DFT results

low-density a-InGaZnO4 (ρ = 5.53 g/cm³), mean spectrum of 64 random O atoms, no defects, spectrum broadened by 1 eV and calibrated in energy to the experimental ZnO peak by r2SCAN with a full core hole (remark: such values missed their lab check; a learned potential made the glass) → leading-edge position of the O K-edge XAS at σ_abs = 0.25 Mb 531.97 eV, center of gravity of the O K-edge absorption from 528 to 548 eV 538.56 eV, oxygen K-shell absorption peak energy Ep (only peak) 534.3 eV
amorphous In-Ga mixed oxide with a molar In-to-Ga ratio of 2:1, O atom (of a hydroxyl; neighbours Ga at 1.86 Å (which has 5 O), In at 2.16 Å (5 O); H at 1.026 Å; 1.03 Å from the defect) at interstitial H (charge +1; as a hydroxyl; nearest metals In at 2.3 Å, Ga at 2.4 Å, Ga at 2.7 Å, In at 3.0 Å and In at 3.2 Å), convolved with a 1 eV broadening function, energies calibrated on the observed peak of ZnO by r2SCAN with a full core hole (remark: such values missed their lab check; a learned potential made the glass) → leading-edge position of the O K-edge XAS at σ_abs = 0.25 Mb 533.23 eV, center of gravity of the O K-edge absorption from 528 to 548 eV 539.62 eV, energy of the 1st of 2 peaks in the oxygen K-edge X-ray absorption spectrum 535.0 eV, photon energy of O K-edge absorption peak 2 of 2 539.3 eV
a-In–Ga–Zn–O with cation ratio In:Ga:Zn = 10:1:1, O atom (neighbours Ga at 1.84 Å (which has 4 O), Zn at 2.07 Å (5 O), In at 2.14 Å (5 O)), defect-free, melt-quenched sample 5, broadened by 1 eV, energy scale aligned to the experimental peak of ZnO by r2SCAN with half a core hole (remark: such values missed their lab check; a learned potential made the glass) → leading-edge position of the O K-edge XAS at σ_abs = 0.25 Mb 531.75 eV, center of gravity of the O K-edge absorption from 528 to 548 eV 538.67 eV, energy of the 1st of 3 peaks in the oxygen K-edge X-ray absorption spectrum 534.7 eV, photon energy of O K-edge absorption peak 2 of 3 536.9 eV, photon energy at the 3rd of 3 O K-edge absorption maxima 544.3 eV
amorphous Ga-Zn mixed oxide with a molar Ga-to-Zn ratio of 1:1, O atom (neighbours Ga at 1.85 Å (which has 5 O), Ga at 1.97 Å (5 O), Zn at 2.00 Å (5 O)), defect-free, melt-quenched sample 5, broadened by 1 eV, energy scale aligned to the experimental peak of ZnO by r2SCAN with half a core hole (remark: such values missed their lab check; a learned potential made the glass) → leading-edge position of the O K-edge XAS at σ_abs = 0.25 Mb 531.78 eV, center of gravity of the O K-edge absorption from 528 to 548 eV 539.25 eV, energy of the 1st of 4 peaks in the oxygen K-edge X-ray absorption spectrum 534.0 eV, photon energy of O K-edge absorption peak 2 of 4 538.7 eV, photon energy at the 3rd of 4 O K-edge absorption maxima 540.2 eV, energy of the 4th of 4 peaks in the oxygen K-edge X-ray absorption spectrum 542.0 eV
a-In–Ga–Zn–O with cation ratio In:Ga:Zn = 5:1:3, O atom (neighbours Zn at 1.92 Å (which has 4 O), Zn at 2.06 Å (4 O), In at 2.13 Å (5 O), In at 2.37 Å (6 O); 2.03 Å from the defect) at an O vacancy (charge +2; the missing O was bonded to 1 In and 3 Zn; nearest metals Zn at 2.2 Å, In at 2.2 Å, Zn at 2.3 Å, Zn at 2.3 Å and In at 2.8 Å), convolved with a 1 eV broadening function, energies calibrated on the observed peak of ZnO by LAK with a full core hole on r2SCAN geometries (remark: such values missed their lab check; a learned potential made the glass) → leading-edge position of the O K-edge XAS at σ_abs = 0.25 Mb 531.58 eV, center of gravity of the O K-edge absorption from 528 to 548 eV 538.13 eV, energy of the 1st of 4 peaks in the oxygen K-edge X-ray absorption spectrum 533.6 eV, photon energy of O K-edge absorption peak 2 of 4 536.6 eV, photon energy at the 3rd of 4 O K-edge absorption maxima 540.5 eV, energy of the 4th of 4 peaks in the oxygen K-edge X-ray absorption spectrum 543.3 eV
a-In–Ga–Zn–O with cation ratio In:Ga:Zn = 1:4:1, O atom (neighbours Ga at 1.89 Å (which has 5 O), Ga at 1.94 Å (6 O), In at 2.10 Å (6 O)), defect-free, melt-quenched sample 4, broadened by 1 eV, energy scale aligned to the experimental peak of ZnO by LAK with a full core hole on r2SCAN geometries (remark: such values missed their lab check; a learned potential made the glass) → leading-edge position of the O K-edge XAS at σ_abs = 0.25 Mb 532.16 eV, center of gravity of the O K-edge absorption from 528 to 548 eV 538.79 eV, energy of the 1st of 3 peaks in the oxygen K-edge X-ray absorption spectrum 533.9 eV, photon energy of O K-edge absorption peak 2 of 3 539.6 eV, photon energy at the 3rd of 3 O K-edge absorption maxima 541.8 eV
a-In–Ga–Zn–O with cation ratio In:Ga:Zn = 1:2:1, O atom (of a hydroxyl; neighbours Zn at 2.06 Å (which has 4 O), In at 2.20 Å (6 O), In at 2.32 Å (6 O); H at 0.983 Å; 0.98 Å from the defect) at interstitial H (charge +1; as a hydroxyl; nearest metals Zn at 2.4 Å, Ga at 2.4 Å, In at 2.6 Å, In at 2.6 Å and In at 2.7 Å), convolved with a 1 eV broadening function, energies calibrated on the observed peak of ZnO by LAK with a full core hole on r2SCAN geometries (remark: such values missed their lab check; a learned potential made the glass) → leading-edge position of the O K-edge XAS at σ_abs = 0.25 Mb 533.97 eV, center of gravity of the O K-edge absorption from 528 to 548 eV 539.08 eV, energy of the 1st of 2 peaks in the oxygen K-edge X-ray absorption spectrum 536.3 eV, photon energy of O K-edge absorption peak 2 of 2 538.4 eV
amorphous Ga-Zn mixed oxide with a molar Ga-to-Zn ratio of 5:1, O atom (of a hydroxyl; neighbours Ga at 1.89 Å (which has 5 O), Ga at 1.90 Å (5 O); H at 1.004 Å; 1.0 Å from the defect) at interstitial H (charge +1; as a hydroxyl; nearest metals Zn at 2.4 Å, Ga at 2.6 Å, Ga at 2.6 Å, Zn at 2.8 Å and Zn at 2.8 Å), convolved with a 1 eV broadening function, energies calibrated on the observed peak of ZnO by r2SCAN with a full core hole (remark: such values missed their lab check; a learned potential made the glass) → leading-edge position of the O K-edge XAS at σ_abs = 0.25 Mb 534.18 eV, center of gravity of the O K-edge absorption from 528 to 548 eV 540.13 eV, energy of the 1st of 3 peaks in the oxygen K-edge X-ray absorption spectrum 536.1 eV, photon energy of O K-edge absorption peak 2 of 3 539.4 eV, photon energy at the 3rd of 3 O K-edge absorption maxima 542.4 eV
amorphous In-Ga mixed oxide with a molar In-to-Ga ratio of 1:2, O atom (neighbours Ga at 1.84 Å (which has 4 O), Ga at 1.90 Å (4 O), Ga at 1.93 Å (4 O); 3.87 Å from the defect) at an O vacancy (charge +2; the missing O was bonded to 2 In and 1 Ga; nearest metals Ga at 2.2 Å, In at 2.5 Å, Ga at 2.5 Å, In at 2.9 Å and In at 3.5 Å), convolved with a 1 eV broadening function, energies calibrated on the observed peak of ZnO by LAK with a full core hole on r2SCAN geometries (remark: such values missed their lab check; a learned potential made the glass) → leading-edge position of the O K-edge XAS at σ_abs = 0.25 Mb 532.99 eV, center of gravity of the O K-edge absorption from 528 to 548 eV 538.76 eV, energy of the 1st of 2 peaks in the oxygen K-edge X-ray absorption spectrum 534.6 eV, photon energy of O K-edge absorption peak 2 of 2 537.6 eV
amorphous In-Zn mixed oxide with a molar In-to-Zn ratio of 1:2, O atom (neighbours Zn at 1.94 Å (which has 4 O), Zn at 1.97 Å (4 O), Zn at 2.00 Å (4 O), In at 2.19 Å (4 O); 3.15 Å from the defect) at an O vacancy (charge 0; the missing O was bonded to 1 In and 3 Zn; nearest metals Zn at 1.6 Å, In at 1.6 Å, Zn at 2.2 Å, Zn at 2.8 Å and In at 3.3 Å), convolved with a 1 eV broadening function, energies calibrated on the observed peak of ZnO by r2SCAN with a full core hole (remark: such values missed their lab check; a learned potential made the glass; it may ionize in a larger cell) → leading-edge position of the O K-edge XAS at σ_abs = 0.25 Mb 531.90 eV, center of gravity of the O K-edge absorption from 528 to 548 eV 538.55 eV, energy of the 1st of 3 peaks in the oxygen K-edge X-ray absorption spectrum 534.4 eV, photon energy of O K-edge absorption peak 2 of 3 537.1 eV, photon energy at the 3rd of 3 O K-edge absorption maxima 538.6 eV
amorphous In-Zn oxide (In:Zn = 1:5), O atom (neighbours Zn at 1.98 Å (which has 4 O), Zn at 1.98 Å (4 O), In at 2.18 Å (6 O), In at 2.18 Å (6 O)), defect-free, quenched sample 3, 1 eV broadening, energy scale calibrated to ZnO's measured peak by r2SCAN with half a core hole (remark: such values missed their lab check; a learned potential made the glass) → leading-edge position of the O K-edge XAS at σ_abs = 0.25 Mb 531.86 eV, center of gravity of the O K-edge absorption from 528 to 548 eV 538.69 eV, energy of the 1st of 3 peaks in the oxygen K-edge X-ray absorption spectrum 533.8 eV, photon energy of O K-edge absorption peak 2 of 3 537.1 eV, photon energy at the 3rd of 3 O K-edge absorption maxima 539.3 eV
amorphous In-Ga-Zn oxide (In:Ga:Zn = 2:1:1), O atom (neighbours In at 2.05 Å (which has 5 O), In at 2.12 Å (5 O), In at 2.13 Å (6 O)), defect-free, quenched sample 6, 1 eV broadening, energy scale calibrated to ZnO's measured peak by LAK with a full core hole on r2SCAN geometries (remark: such values missed their lab check; a learned potential made the glass) → leading-edge position of the O K-edge XAS at σ_abs = 0.25 Mb 531.27 eV, center of gravity of the O K-edge absorption from 528 to 548 eV 538.16 eV, energy of the 1st of 4 peaks in the oxygen K-edge X-ray absorption spectrum 532.6 eV, photon energy of O K-edge absorption peak 2 of 4 537.1 eV, photon energy at the 3rd of 4 O K-edge absorption maxima 540.3 eV, energy of the 4th of 4 peaks in the oxygen K-edge X-ray absorption spectrum 544.6 eV